We ran Boltzmann equation in r2SCAN+rVV10 on BeTe [P6_3mc, hexagonal] (temperature: 300) and found that its mean lattice thermal conductivity at 300 K by the Boltzmann equation in r2SCAN is 57.70 W/(m K), its lattice thermal conductivity in r2SCAN with dispersion forces at 300 K in the worst direction is 47.2 W/(m K), its ratio of the best direction's lattice thermal conductivity to the worst's at 300 K by the Boltzmann equation in r2SCAN is 1.33, its mean width of the phonons, as a share of their frequency, at 300 K by the Boltzmann equation in r2SCAN is 0.21 % and its share of the lattice thermal conductivity that is tunnelling between modes at 300 K by the Boltzmann equation in r2SCAN is 0.12 %.
When AuNa2As [Cmcm, orthorhombic] (temperature: 300) is calculated with Boltzmann equation in r2SCAN+rVV10, the mean lattice thermal conductivity at 300 K by the Boltzmann equation in r2SCAN is 1.43 W/(m K), the lattice thermal conductivity in its worst direction at 300 K by the Boltzmann equation in r2SCAN is 1.22 W/(m K), the ratio of the best direction's lattice thermal conductivity to the worst's at 300 K by the Boltzmann equation in r2SCAN is 1.46, the mean width of the phonons, as a share of their frequency, at 300 K by the Boltzmann equation in r2SCAN is 4.42 % and the share of the lattice thermal conductivity that is tunnelling between modes at 300 K by the Boltzmann equation in r2SCAN is 10.12 %.
We ran Boltzmann equation in r2SCAN on Cr2AlGa2La3O12 [I4_1/acd, tetragonal] (temperature: 300) (remark: without scattering by spins) and found that its mean lattice thermal conductivity at 300 K by the Boltzmann equation in r2SCAN is 8.76 W/(m K), its lattice thermal conductivity in r2SCAN at 300 K in the worst direction is 8.50 W/(m K) and its ratio of the best direction's lattice thermal conductivity to the worst's at 300 K by the Boltzmann equation in r2SCAN is 1.10.
We ran Boltzmann equation in r2SCAN+rVV10 on Sn4GaInK2 [Cc, monoclinic] (temperature: 300) and found that its mean lattice thermal conductivity at 300 K by the Boltzmann equation in r2SCAN is 1.29 W/(m K), its lattice thermal conductivity in its worst direction at 300 K by the Boltzmann equation in r2SCAN is 1.18 W/(m K), its ratio of the best direction's lattice thermal conductivity to the worst's at 300 K by the Boltzmann equation in r2SCAN is 1.21, its mean width of the phonons, as a share of their frequency, at 300 K by the Boltzmann equation in r2SCAN is 2.63 % and its share of the lattice thermal conductivity that is tunnelling between modes at 300 K by the Boltzmann equation in r2SCAN is 12.22 %.
When Hg3Sr3Sb4 [I-43d, cubic] (temperature: 300) is calculated with Boltzmann equation in r2SCAN, the mean lattice thermal conductivity at 300 K by the Boltzmann equation in r2SCAN is 0.46 W/(m K), the lattice thermal conductivity in its worst direction at 300 K by the Boltzmann equation in r2SCAN is 0.46 W/(m K), the ratio of the best direction's lattice thermal conductivity to the worst's at 300 K by the Boltzmann equation in r2SCAN is 1.00, the mean width of the phonons, as a share of their frequency, at 300 K by the Boltzmann equation in r2SCAN is 4.23 % and the share of the lattice thermal conductivity that is tunnelling between modes at 300 K by the Boltzmann equation in r2SCAN is 26.39 %.
We ran Boltzmann equation in r2SCAN on Ga2BeO4 [R-3, rhombohedral] (temperature: 300) and found that its mean lattice thermal conductivity at 300 K by the Boltzmann equation in r2SCAN is 14.21 W/(m K), its lattice thermal conductivity in its worst direction at 300 K by the Boltzmann equation in r2SCAN is 11.58 W/(m K), its ratio of the best direction's lattice thermal conductivity to the worst's at 300 K by the Boltzmann equation in r2SCAN is 1.68, its mean width of the phonons, as a share of their frequency, at 300 K by the Boltzmann equation in r2SCAN is 0.74 % and its share of the lattice thermal conductivity that is tunnelling between modes at 300 K by the Boltzmann equation in r2SCAN is 3.98 %.
When Sn3TeSe2 [Pnma, orthorhombic] (temperature: 300) is calculated with Boltzmann equation in r2SCAN+rVV10, the mean lattice thermal conductivity at 300 K by the Boltzmann equation in r2SCAN is 1.08 W/(m K), the lattice thermal conductivity in its worst direction at 300 K by the Boltzmann equation in r2SCAN is 0.70 W/(m K), the ratio of the best direction's lattice thermal conductivity to the worst's at 300 K by the Boltzmann equation in r2SCAN is 2.29, the mean width of the phonons, as a share of their frequency, at 300 K by the Boltzmann equation in r2SCAN is 2.02 % and the share of the lattice thermal conductivity that is tunnelling between modes at 300 K by the Boltzmann equation in r2SCAN is 12.80 %.
We ran Boltzmann equation in r2SCAN+rVV10 on Be4CdSe5 [I-4m2, tetragonal] (temperature: 300) and found that its mean lattice thermal conductivity at 300 K by the Boltzmann equation in r2SCAN is 13.35 W/(m K), its lattice thermal conductivity in r2SCAN with dispersion forces at 300 K in the worst direction is 5.39 W/(m K), its ratio of the lattice thermal conductivity in r2SCAN with dispersion forces at 300 K in the best direction to that in the worst is 3.2, its mean width of the phonons, as a share of their frequency, in r2SCAN with dispersion forces at 300 K is 0.6 % and its share of the lattice thermal conductivity that is tunnelling between modes at 300 K by the Boltzmann equation in r2SCAN is 0.76 %.